Simulation summary

* Br substituting for one Mo atom in the first layer of the Mo(111) surface, Br relaxes off the site: BEEF-vdW on rescaled rev-vdW-DF2 geometries (remark: the same calculation in rev-vdW-DF2 missed its lab check on pure metals; metastable, as the impurity lies lower away from the site) ΔE for host + HBr(g) → host with Br replacing one Mo + ½ H₂(g) + Mo(s) -1.45 eV, segregation energy relative to the equivalent site 5.2 Å below the surface (negative if this site is favored) -5.62 eV
* Si in place of one Ru atom 0.3 Å below the Ru(10-11) surface: RPBE on rescaled rev-vdW-DF2 geometries (remark: the same calculation in rev-vdW-DF2 missed its lab check on pure metals) substitution energy E_sub (Si on the Ru site, elemental solid reference states) -1.51 eV, segregation energy relative to the equivalent site 4.4 Å below the surface (negative if this site is favored) -1.10 eV
* B-substituted TaSi₂(101̄2) (Si-terminated, one Si → B, site depth 1.9 Å), B relaxes off the site: rev-vdW-DF2 (remark: this method missed its lab check on pure metals) substitutional incorporation energy (B source: gaseous BH₃ minus 3/2 H₂, Si sink: crystalline Si) 0.28 eV, segregation energy relative to the equivalent site 4.2 Å below the surface (negative if this site is favored) -0.12 eV
* substitutional Ge at the Al site 2.2 Å below the Al/Ir-terminated IrAl(110) surface: RPBE on rescaled rev-vdW-DF2 geometries (remark: the same calculation in rev-vdW-DF2 missed its lab check on pure metals) substitution energy E_sub (Ge on the Al site, elemental solid reference states) 1.73 eV, segregation energy relative to the equivalent site 4.4 Å below the surface (negative if this site is favored) -0.36 eV